Computed values

TaNbP2 (Imm2) (+3% shear strain between [010] and [100]) was studied in WC, where its calculated electronic band gap equals 0.00 eV.

Within PBE, Ga3Al2N5 (I-4m2) is found to have a cell parameter a of 3.179 Å, a length of lattice vector c of 22.42 Å, a ρ of 4.884 g/cm3, an average nearest-neighbour interatomic distance of 1.938 Å, a shortest Al nearest-neighbour distance of 1.912 Å and a largest Al–ligand distance in the first coordination shell of 1.919 Å.

Within PBE, ordered Ge0.5Sn0.5O2 (P21, #4) is found to have a ρ of 4.161 g/cm3, an average nearest-neighbour interatomic distance of 1.837 Å, a cell parameter a of 5.213 Å, a b of 4.890 Å, a length of lattice vector c of 7.993 Å and a conventional-cell β of 90.14 degrees.

Within LAK, lutetium orthoniobate (Cmmm, #65) (remark: doubtful: it includes the strain energy of another functional's geometry) is found to have a formation energy from the elements of -3.30 eV/atom.

SnGeSiN4 (Pm, #6) (uniaxially strained by +1% along [100]) was studied in PBEsol, where its effective mass of electrons equals 0.28 m_0.

Within PBE+D4+U, zinc metasilicate (Ibam, #72) is found to have a calculated minimum vertical band gap of 3.929 eV.

ordered Hf0.25Zr0.75O2 (Amm2, #38) was studied in PBE, where its cell parameter a equals 3.617 Å, its b equals 7.232 Å, its length of lattice vector c equals 10.54 Å, its ρ equals 6.986 g/cm3 and its average nearest-neighbour interatomic distance equals 2.076 Å.

Within GFN1-xTB (tight binding), WMoS3Se (P3m1, #156) (under biaxial strain of +3% in the (0001) plane, other dimensions fixed) is found to have a strain energy of 19.56 meV/atom and a mean in-plane stress (negative in compression) of 5.574 GPa.

ordered GeS0.5Se0.5 (P21/m, #11) (+1.5% axial strain along [010] at fixed cross-section) was studied in GLLB-SC, where its reciprocal of the direction-averaged inverse hole effective mass equals 0.598 m_0.

Within LDA, cubic barium zirconium oxide (+2.4% axial strain along [111] at fixed cross-section) is found to have a strain energy of 7.039 meV/atom and a uniaxial stress σ (positive in tension) of 6.665 GPa.

SnGe3Si8 (P3m1, #156) was studied in PBEsol, where its cell parameter a equals 3.930 Å, its length of lattice vector c equals 19.54 Å, its ρ equals 3.567 g/cm3, its average nearest-neighbour interatomic distance equals 2.394 Å, its shortest Si nearest-neighbour distance equals 2.351 Å and its largest Si–ligand distance in the first coordination shell equals 2.590 Å.

orthorhombic TiNiSi (Pnma) (+3% biaxial strain in the (100) plane, other dimensions held) was studied in PBE, where its density of states within about 0.4 eV of the Fermi energy equals 0.636 states/eV per atom, its strain energy equals 27.77 meV/atom and its mean in-plane stress (negative in compression) equals 10.75 GPa.

PbSn (R-3m, #166) (starting from the CuPt-type structure) was studied in WC, where its density of states within about 0.2 eV of the Fermi energy equals 0.518 states/eV per atom and its energy per atom referenced to the P4/mmm structure equals -102.1 meV/atom.

Within LDA, ordered In0.4Ga0.6N (C2, #5) (remark: doubtful: it includes the strain energy of another functional's geometry) is found to have a formation energy from the elements of -0.53 eV/atom.

Within PBEsol, ordered Zr0.25Ti0.75O2 (Immm, #71) (+2% biaxial strain parallel to (001)) is found to have a volume of 11.3 Å³ per atom.

Y2GeSiO7 (Cm, #8) (uniaxially strained by -1.5% along [001]) was studied in SevenNet-l3i5+D3(BJ) (machine-learned potential), where its volume equals 13.7 Å³ per atom.

Within vdW-DF, Sn6S (P-31c, #163) (-1% biaxial strain parallel to (0001)) is found to have a density of states within about 0.4 eV of the Fermi energy of 0.501 states/eV per atom.

PbZnF4 (Cmc21, #36) was studied in r2SCAN, where its effective mass of electrons equals 0.86 m_0.

InAlPSb (R3m) was studied in PBE, where its density of states within about 0.2 eV of the Fermi energy equals 0.417 states/eV per atom.

Within PBE, CsLiPb2Cl6 (P4/mmm, #123) (remark: without LO-TO splitting) is found to have a highest-frequency Γ mode without LO–TO splitting of 249 cm⁻¹.

Within PBE, W2CO (Cc, #9) (at 6 GPa) is found to have a volume of 10.5 Å³ per atom.

chromium(III) nitride (I4/mmm, #139) was studied in rVV10, where its total magnetic moment per atom equals 0.00 μB/atom.

cesium hexafluorotitanate(IV) (P-3m1, #164) (uniaxially strained by -1.2% along [1-100]) was studied in PBEsol, where its strain energy equals 0.389 meV/atom and its uniaxial stress σ (positive in tension) equals -0.399 GPa.

Within mBJ, MgTeO4 (Cmcm, #63) (remark: doubtful) is found to have a reciprocal of the direction-averaged inverse hole effective mass of 3.382 m_0.